DFT results

Within PBEsol ΔSCF on r²SCAN+rVV10 geometries, an F atom (bonded to Al of the surface) of reacted HF (split into F (on Al) and H (on O)) on clean (0001) face of Al2O3 in the alpha phase (adsorbed at an areal density of 0.73/nm²) (remark: not checked against measurements; other products may be lower) is found to have a ΔBE(F 1s) vs. F bonded to H in HF(g) of -4.70 eV.

Within r²SCAN ΔSCF on r²SCAN+rVV10 geometries, an F atom (bonded to C; one of 3 alike) of intact adsorbed CF3COOH on monoclinic HfO2(-111) hydroxylated to 2.3 bridged and 2.3 terminal OH groups/nm² (adsorbed at an areal density of 0.76/nm²) (remark: not checked against measurements; at best metastable, as a reacted form is lower; a bond of the surface opens) is found to have a ΔBE(F 1s) vs. F bonded to C in CF3COOH(g) of -1.89 eV, a F 1s binding-energy shift excluding final-state relaxation, relative to F bound to C in gaseous CF3COOH of -0.70 eV and a screening term in ΔEB(F 1s) relative to C-bound F in CF3COOH(g) of -1.19 eV.